First-principles data

low-density amorphous SiO2, one N2 molecule
functional: PBE0-D3(BJ) on r2SCAN+rVV10 geometries
remark: not checked against measurements; the glass is a bond-switching model; in some cells one of the path's saddles is unconfirmed, so the barrier may be too low, or the top is approximate, as no saddle converged, or what the saddle joins is unconfirmed, or the barrier is only a lower bound for its path
gas permeation barrier, taken as the maximum insertion energy along the easiest path through the glass with respect to the free gas (median of 5 supercells): -0.04 eV
median Ea for diffusion (highest transition state on the easiest route through the glass vs. the most stable site, n = 5 cells): 0.23 eV